According to r2SCAN, D019 Ti3In [P63/mmc] has a resistivity ρ at 300 K of 68 μΩ cm.

At the r2SCAN level, hexagonal TiMo<sub>2</sub>SiC<sub>2</sub> [P6<sub>3</sub>/mmc, no. 194] (remark: doubtful) shows a resistivity ρ at 300 K of 109 μΩ cm.

According to PBEsol, ZrNiSi [P63mc] (remark: doubtful) has a resistivity ρ at 300 K of 44 μΩ cm.

According to r2SCAN, Hf3TaN4 [P-6m2] has a resistivity ρ at 300 K of 39 μΩ cm.